HSE06 ΔSCF on HSE06+D3(BJ) geometries run on monolayer WSe₂ capped with amorphous HfO₂, O atom (bonded to 3 Hf at 1.97 to 2.20 Å; 5.0 Å from the defect's centre; 3.3 Å into the amorphous HfO2 from the interface) at a Se vacancy with added 2 F (charge -2; 1.2 Å into the monolayer WSe2 from the interface) in a stack (remark: atoms' shifts narrowly missed their lab check; one small model of the interface) finished: ΔEB(O 1s) relative to the same atom in the defect-free system = -0.77 eV
r2SCAN ΔSCF on HSE06 geometries run on Hf₀.₅Zr₀.₅O₂/SiO₂ (IL)/Si(001), O atom (bonded to 3 Zr at 2.07 to 2.38 Å and 1 Hf at 2.15 Å; 2.4 Å from the defect's centre; 2.7 Å into the amorphous Hf0.5Zr0.5O2 from the SiO2/Hf0.5Zr0.5O2 interface nearest the channel's lower face) at an O vacancy (charge 0; 0.9 Å into the amorphous Hf0.5Zr0.5O2 from the SiO2/Hf0.5Zr0.5O2 interface nearest the channel's lower face) in a stack (remark: atoms' shifts narrowly missed their lab check; one small model of the interface; without the defect, a final state kept from drawing electrons into an empty level; a final state kept from drawing electrons into an empty level) finished: ΔEB(O 1s) relative to the same atom in the defect-free system = 0.16 eV
r2SCAN ΔSCF on r2SCAN+rVV10 geometries run on hydroxylated monoclinic HfO₂ (001) facet with 7.6 μ-OH groups per nm², O atom (bonded to C, and to Hf of the surface; accepting an H bond from O) of intact adsorbed hexafluoroacetylacetone (enol), θ = 0.95 nm⁻² (remark: not checked against measurements; at best metastable, as a reacted form is lower) finished: O 1s CLBE shift referenced to the O bonded to C in the free Hhfac molecule = -2.37 eV, initial-state part of the O 1s shift (relative to O bonded to C in gaseous Hhfac) = -1.18 eV, O 1s final-state (relaxation) shift relative to O bonded to C in gas-phase hfacH = -1.19 eV
r2SCAN ΔSCF on HSE06 geometries run on a-Al₂O₃-coated a-InGa₃Zn₂O₈, O atom (bonded to 2 Ga at 1.85 Å and 1 Zn at 1.92 Å; 2.8 Å from the defect's centre; 1.4 Å into the amorphous InGa3Zn2O8 from the interface) at interstitial O (charge -2; 0.8 Å into the amorphous InGa3Zn2O8 from the interface) in a stack (remark: atoms' shifts narrowly missed their lab check; one small model of the interface; includes a wider rearrangement of the stack; atoms move off their sites) finished: ΔBE(O 1s) vs. the interior mean of defect-free amorphous InGa₃Zn₂O₈ = -0.96 eV
r2SCAN ΔSCF run on Ga-Zn-O in the amorphous phase (Ga:Zn at. ratio 1:2), O atom (of a hydroxyl; neighbours Ga at 1.87 Å (which has 4 O), Zn at 2.03 Å (4 O); H at 0.976 Å; 0.98 Å from the defect) at interstitial H (charge -1; as a hydroxyl; nearest metals Ga at 2.3 Å, Zn at 2.4 Å, Ga at 2.6 Å, Ga at 2.7 Å and Zn at 2.8 Å) (remark: a learned potential made the glass; it may ionize in a larger cell; metals trap two of the electrons, and in HSE06 such forms are almost never as stable as charge +1; without the cell's charged background, about 0.2 eV higher per unit of positive charge) finished: O 1s binding energy relative to the average for oxygen in the defect-free film = 1.17 eV
r2SCAN ΔSCF run on In-Ga-O in the amorphous phase (In:Ga at. ratio 1:5), O atom (neighbours Ga at 1.88 Å (which has 5 O), Ga at 1.88 Å (4 O), Ga at 2.06 Å (5 O)), no defects, quench #5 (remark: not checked against measurements; a learned potential made the glass) finished: O 1s binding energy relative to the average for oxygen in the defect-free film = -0.25 eV
r2SCAN ΔSCF on HSE06 geometries run on a-Al₂O₃-coated a-SiO₂, O atom (bonded to 3 Al at 1.73 to 1.88 Å; 3.7 Å from the defect's centre; 5.4 Å into the amorphous Al2O3 from the other interface) at an O vacancy (charge 0; 4.4 Å into the amorphous Al2O3 from the interface) in a stack (remark: atoms' shifts narrowly missed their lab check; one small model of the interface; includes a wider rearrangement of the stack; atoms move off their sites) finished: ΔEB(O 1s) relative to the same atom in the defect-free system = 0.74 eV
HSE06 ΔSCF on r2SCAN+rVV10 geometries run on hydroxylated wurtzite ZnO(0001) (5.6 bridging OH/nm²), O atom (in C2H5OZn; bonded to C and Zn) of the adsorbed product of the step O-ZnEt* + N2O → O-Zn(OEt)* + N2 (earlier: ZnEt2 binds at O-H and loses Et as C2H6), θ = 0.92 nm⁻² (remark: not checked against measurements; the slab has an unscreened polarization field; the product may have lower forms) finished: O 1s core-electron binding energy shift (ΔCEBE) relative to O bound to N in an isolated N₂O molecule = -8.01 eV
HSE06 ΔSCF on r2SCAN+rVV10 geometries run on hydroxylated monoclinic ZrO₂ (001) facet with 7.5 μ-OH groups per nm², O atom (in C4H10AlO; bonded to C and Al, and to Zr of the surface) of the adsorbed product of the step O-H* + AlMe2(OiPr) → O-AlMe(OiPr)* + CH4, θ = 0.93 nm⁻² (remark: not checked against measurements; the product may have lower forms) finished: ΔEB(O 1s) relative to gas-phase Al(CH3)2(OiPr) (O bonded to C and Al) = -0.72 eV
HSE06 ΔSCF on r2SCAN geometries run on Ga-Zn-O in the amorphous phase (Ga:Zn at. ratio 1:5), O atom (neighbours Zn at 1.92 Å (which has 4 O), Zn at 1.96 Å (4 O), Zn at 2.04 Å (5 O), Zn at 2.07 Å (4 O)), no defects, quench #3 (remark: not checked against measurements; a learned potential made the glass) finished: O 1s binding energy relative to the average for oxygen in the defect-free film = -0.15 eV
r2SCAN ΔSCF run on amorphous indium gallium zinc oxide with an atomic ratio of In:Ga:Zn = 1:3:2, O atom (neighbours Ga at 1.82 Å (which has 4 O), Ga at 1.88 Å (4 O), Zn at 1.96 Å (3 O); 2.97 Å from the defect) at an O vacancy (charge 0; the missing O was bonded to 1 In and 2 Zn; nearest metals Zn at 1.8 Å, In at 1.8 Å, Zn at 1.8 Å, In at 3.4 Å and In at 3.4 Å) (remark: not checked against measurements; a learned potential made the glass) finished: O 1s binding energy relative to the average for oxygen in the defect-free film = 0.22 eV
LAK ΔSCF on r2SCAN geometries run on amorphous In-Ga-Zn oxide (In:Ga:Zn = 2:1:2), O atom (of a hydroxyl; neighbours Zn at 2.06 Å (which has 4 O), In at 2.17 Å (6 O), In at 2.36 Å (4 O); H at 0.993 Å; 0.99 Å from the defect) at interstitial H (charge -1; as a hydroxyl; nearest metals In at 2.6 Å, Zn at 2.6 Å, Zn at 2.6 Å, In at 2.7 Å and In at 2.8 Å) (remark: a learned potential made the glass; it may ionize in a larger cell; metals trap two of the electrons, and in HSE06 such forms are almost never as stable as charge +1; without the cell's charged background, about 0.2 eV higher per unit of positive charge) finished: O 1s binding energy relative to the average for oxygen in the defect-free film = 0.96 eV
r2SCAN ΔSCF on HSE06 geometries run on o-HfO₂(100)/a-Al₂O₃ heterostructure, O atom (bonded to 3 Al at 1.77 to 1.78 Å; 3.8 Å into the amorphous Al2O3 from the interface) in a stack (remark: atoms' shifts narrowly missed their lab check; one small model of the interface) finished: O 1s CLS vs. mean BE inside a-Al₂O₃ = 0.56 eV
HSE06 ΔSCF on r2SCAN geometries run on In-Ga-O in the amorphous phase (In:Ga at. ratio 2:1), O atom (neighbours Ga at 2.10 Å (which has 5 O), In at 2.13 Å (6 O), In at 2.15 Å (6 O), In at 2.22 Å (6 O)), no defects, quench #5 (remark: not checked against measurements; a learned potential made the glass) finished: O 1s binding energy relative to the average for oxygen in the defect-free film = -0.28 eV
r2SCAN ΔSCF run on cubic Sc2O3 [Ia-3], F on O's site next to Zr on Sc's site, charge 0, on the Sc site with 6 O at 2.08 to 2.16 Å, atom: O with 3 Sc at 2.13 to 2.17 Å, 1 Zr at 2.15 Å and 1 F at 2.76 Å, 2.2 Å from the defect (remark: such values missed their lab check) finished: ΔBE(O 1s) vs. defect-free bulk = 0.34 eV, initial-state term of ΔEB(O 1s) (defective minus perfect crystal) = 0.37 eV, final-state term of the O 1s CLS (referenced to the defect-free bulk) = -0.03 eV
PBEsol ΔSCF on r2SCAN+rVV10 geometries run on amorphous SiO₂ surface at a coverage of 4.1 OH per nm², O atom (in C3H9OSi; bonded to C and Si; accepting an H bond from O) of the adsorbed product of the step O-H* + SiHMe(OEt)2 → O-SiHMe(OEt)* + EtOH, θ = 0.69 nm⁻² (remark: not checked against measurements; one small patch, and a learned potential made the glass; the surface is metastable, as it has a lower form; the product may have lower forms) finished: core-level O 1s binding-energy shift (relative to O bonded to C and Si in gaseous SiHMe(OEt)2) = 0.46 eV
HSE06 ΔSCF on r2SCAN geometries run on magnesia, niobium-for-magnesium substitution, charge +3, atom: O with 1 Nb at 1.99 Å and 5 Mg at 2.18 to 2.29 Å, 2.0 Å from the defect (remark: such values missed their lab check) finished: ΔBE(O 1s) vs. defect-free bulk = 2.33 eV
HSE06 ΔSCF on r2SCAN geometries run on Ga-Zn-O in the amorphous phase (Ga:Zn at. ratio 1:1), O atom (of those within 4 Å) whose 1s level changes most at an O vacancy holding one H (charge -1; with two electrons trapped on metals) (remark: not checked against measurements; a learned potential made the glass; without the cell's charged background, about 0.2 eV higher per unit of positive charge; some sites may ionize in a larger cell; some sites aren't minima in HSE06; some sites include a lasting rearrangement of the glass) finished: O 1s core-level binding energy shift relative to the O average in the defect-free film, averaged over the 7 sites bonded to 1 Ga and 2 Zn = -0.55 eV
r2SCAN ΔSCF on r2SCAN+rVV10 geometries run on clean Cu₂O(111), O atom (bonded to C; accepting an H bond from O) of intact adsorbed hexafluoroacetylacetone (enol), θ = 0.81 nm⁻² (remark: not checked against measurements; another termination may be more stable; the surface is metastable, as it has a lower form; includes a rearrangement of the slab; at best metastable, as a reacted form is lower; less sure, as electrons probably drifted into a level that the hole pulls down) finished: O 1s CLBE shift referenced to the O bonded to C in the free Hhfac molecule = -2.68 eV, O 1s final-state (relaxation) shift relative to O bonded to C in gas-phase hfacH = -1.91 eV
PBEsol ΔSCF on HSE06 geometries run on HfSiO4 on Si(001), O atom (bonded to 2 Si at 1.68 to 1.78 Å and 1 Hf at 2.50 Å; 1.8 Å from the defect's centre; 0.3 Å into the amorphous HfSiO4 from the interface) at a Si dangling bond (backed by two Si and one O) (charge -1; 0.3 Å into the Si from the interface) in a stack (remark: atoms' shifts narrowly missed their lab check; one small model of the interface) finished: ΔBE(O 1s) vs. the interior mean of defect-free amorphous HfSiO₄ = -0.59 eV, O 1s binding energy shift due to initial-state effects, relative to the line averaged over the interior of the amorphous HfSiO₄ before the defect is introduced = 0.30 eV, final-state contribution to the O 1s core-level shift relative to the mean line inside defect-free amorphous HfSiO₄ = -0.89 eV
RPBE ΔSCF on r2SCAN+rVV10 geometries run on clean Co(0001), O atom (bonded to C, and to 3 Co of the surface) of intact adsorbed acetone, θ = 1.19 nm⁻² (remark: not checked against measurements) finished: core-level O 1s binding-energy shift (relative to O bonded to C in gaseous acetone, after adding the adsorbate-free surface's work function) = -1.51 eV
PBEsol ΔSCF on HSE06 geometries run on amorphous HfO2 on amorphous In2O3, O atom (bonded to 4 In at 2.08 to 2.21 Å; 2.0 Å from the defect's centre; 3.8 Å into the amorphous In2O3 from the interface) at an O vacancy (charge +2; 2.6 Å into the amorphous In2O3 from the interface) in a stack (remark: atoms' shifts narrowly missed their lab check; one small model of the interface; includes a wider rearrangement of the stack) finished: ΔBE(O 1s) vs. the interior mean of defect-free amorphous In₂O₃ = 0.37 eV, O 1s binding energy shift due to initial-state effects, relative to the line averaged over the interior of the amorphous In₂O₃ before the defect is introduced = 0.30 eV, final-state contribution to the O 1s core-level shift relative to the mean line inside defect-free amorphous In₂O₃ = 0.07 eV
LAK ΔSCF on r2SCAN geometries run on amorphous In-Ga-Zn oxide (In:Ga:Zn = 1:4:1), O atom (neighbours Ga at 1.85 Å (which has 4 O), Ga at 1.95 Å (5 O), In at 2.10 Å (5 O); 2.66 Å from the defect) at an O vacancy (charge 0; the missing O was bonded to 3 In and 1 Ga; nearest metals Ga at 1.6 Å, In at 1.8 Å, In at 2.6 Å, In at 2.7 Å and Ga at 3.2 Å) (remark: not checked against measurements; a learned potential made the glass) finished: O 1s binding energy relative to the average for oxygen in the defect-free film = 0.11 eV
r2SCAN ΔSCF on HSE06 geometries run on amorphous Al2O3 on amorphous In3GaZn2O8, O atom (bonded to 2 Al at 1.74 to 1.78 Å with an angle of 121°; 2.4 Å from the defect's centre; 0.4 Å into the amorphous In3GaZn2O8 from the interface) at C on O's site with added H (charge +5; 0.7 Å into the amorphous In3GaZn2O8 from the interface) in a stack (remark: atoms' shifts narrowly missed their lab check; one small model of the interface; includes a wider rearrangement of the stack; an unsure alignment; atoms move off their sites) finished: ΔBE(O 1s) vs. the interior mean of defect-free amorphous In₃GaZn₂O₈ = 0.09 eV